Simulation summary

amorphous Ti43Nb29Si28 oxide; r²SCAN+rVV10 (remark: a learned potential made the glass; this method failed its lab check; its conductivities tend to be low); thermal conductivity at room temperature from Allen-Feldman theory: 0.879 W/m·K; heat diffusivity at room temperature: 0.401 mm²/s
SiCN:H glass (53 at.% Si, 30 at.% C, 7 at.% N and 10 at.% H, ρ = 2.502 g/cm³); r2SCAN (remark: a learned potential made the glass); static dielectric constant ε0: 12.451
GeTe glass (atomic ratio Ge:Te = 22:78); r²SCAN+rVV10 (remark: a learned potential made the glass); ρ: 5.43 g cm⁻³
Bi24.6Nb7.2Ti4.3O63.8 glass; r²SCAN+rVV10 (remark: a learned potential made the glass; this method failed its lab check; its conductivities tend to be low); thermal conductivity at room temperature from Allen-Feldman theory: 0.575 W/m·K; heat diffusivity at room temperature: 0.274 mm²/s
SbTe glass (atomic ratio Sb:Te = 57:43); r²SCAN+rVV10 (remark: a learned potential made the glass); harmonic phonon specific heat at 100 K: 0.170 J/g·K; harmonic phonon specific heat at 150 K: 0.185 J/g·K; harmonic phonon specific heat at 200 K: 0.192 J/g·K; harmonic phonon specific heat at 250 K: 0.195 J/g·K; harmonic phonon specific heat at room temperature: 0.197 J/g·K; harmonic phonon specific heat at 400 K: 0.198 J/g·K
Hf18.5Al10.9La6.9O63.7 glass; r2SCAN (remark: a learned potential made the glass); static dielectric constant ε0: 17.373
SiN1.333 glass, scandium incorporated on the silicon site, arithmetic mean over sites; HSE06 (remark: this method missed its lab check in oxides; a learned potential made the glass; only 3 of 6 sites gave a value); 0 → -1 charge transition level above the valence band top, atoms fixed in the relaxed structure of charge state 0: 1.64 eV; vertical trap depth below the conduction band edge for q = 0 → -1: 2.63 eV
Hf29.1Y5.1O65.8 glass; r²SCAN+rVV10 (remark: a learned potential made the glass); harmonic phonon specific heat at 100 K: 0.121 J/g·K; harmonic phonon specific heat at 150 K: 0.180 J/g·K; harmonic phonon specific heat at 200 K: 0.226 J/g·K; harmonic phonon specific heat at 250 K: 0.260 J/g·K; harmonic phonon specific heat at room temperature: 0.284 J/g·K; harmonic phonon specific heat at 400 K: 0.316 J/g·K